Calculated properties

We ran DFT-HSE06 on Cu2HgSiSeTe3 in Cm, No. 8 (ε_[100] = -3.6%, uniaxial) and found that its cell volume per atom is 26.4 Å3/atom.

When Y2NiZn in Fm-3m, No. 225 is calculated with PBEsol+DMFT, the largest lasting magnetic moment of any d shell in the paramagnetic regime is 0.087 μ_B, the largest equal-time local magnetic moment of any d shell is 1.028 μ_B and the effective mass enhancement is 1.150.

We ran DFT-r2SCAN on Ga2Al4N5P in P3m1, No. 156 (biaxial ε_∥ = +2.25%, (11-20) plane) and found that its mean density of states in a window of roughly ±0.4 eV centred on E_F is 0.048 states/eV per atom, its strain energy E_s is 13.36 meV/atom and its avg. in-plane stress (+ = tension) is 7.665 GPa.

We ran HSE06+D3(BJ) on H2ScBr5 in P1, No. 1 (remark: doubtful) and found that its directionally averaged hole effective mass (harmonic mean) is 2.139 m_e.

When Sr2AlNbO6 in Fm-3m (+1.6% uniaxial strain along [110]) is calculated with DFT-PBEsol, the strain energy E_s is 2.583 meV/atom and the stress along the uniaxial loading direction (positive for tension) is 4.391 GPa.

We ran DFT-HSE06 on Cs2TaOCl5 in I4mm, No. 107 (remark: without LO-TO splitting) and found that its highest-frequency Γ mode without LO–TO splitting is 954 cm⁻¹.

When Pt4Rh6LiAu in I4/mmm is calculated with DFT-r2SCAN, the bulk modulus is 222 GPa.

We ran DFT-PBEsol on RbLi2VO4 in I-42m, No. 121 and found that its E_f is -2.26 eV atom⁻¹.

When beta-Cu2HgI4 in I-42m (+1.5% uniaxial strain along [001]) is calculated with DFT-HSE06, the mean lateral strain ε_lat is -0.457 %.

When Ca3Al in P4/mmm, No. 123 (at the lattice parameters of Ca3Mg) is calculated with DFT (LDA) (remark: doubtful), the mean density of states in a window of roughly ±0.2 eV centred on E_F is 1.404 states/eV per atom.

When Fr2SbIBr4 in I4mm, No. 107 is calculated with DFT-HSE06, the calculated VBM–CBM gap is 3.33 eV.

When CsInTe2 in I-4m2, No. 119 is calculated with DFT-r2SCAN, the E_f is -0.89 eV atom⁻¹.

When Zr2InN MAX phase ((11-20)-plane biaxial strain: +2%, cell clamped out of plane) is calculated with DFT-r2SCAN, the lowest Γ-point phonon frequency excluding acoustic modes (imaginary reported as negative) is 59.85 cm⁻¹.

We ran DFT-HSE06 on Hf2Nb2CN3 in P-3m1, No. 164 and found that its bulk modulus is 298 GPa.

We ran MS2 on NaAg3HfS4 in P-43m, No. 215 and found that its cell volume per atom is 25.0 Å3/atom.

We ran PET-MAD-S 1.6 (machine-learned potential) on ordered CdS0.25Se0.5Te0.25 in R3m, No. 160 (remark: without LO-TO splitting) and found that its highest-frequency Γ mode without LO–TO splitting is 216 cm⁻¹.